| Crystal | Case | Theory | Remark | Number of delocalized host-band carriers per dopant atom |
|---|---|---|---|---|
| Zn₂SnO₄ (P₄₁₂₂) doped with Zr on 6.25% of the Sn sites (7.7×10²⁰ cm⁻³) | periodic dopants in the neutral charge state, lattice vectors of the r2SCAN-relaxed undoped host, spin-orbit effects omitted | TASK on r²SCAN geometries | not checked against measurements | 0.00 |